formula, functional, remark, diffusion barrier of the Pd_AuV_Au pair along [1-45] [eV], "E_m(Pd_i) along [-111], interstitial or interstitialcy [eV]"
grain boundary diffusion of Pd along the Σ7 (321)[-111] symmetric tilt boundary in fcc Au, RPBE, the same calculation in r2SCAN missed its lab check; may depend on the cell's width, 0.60, 0.53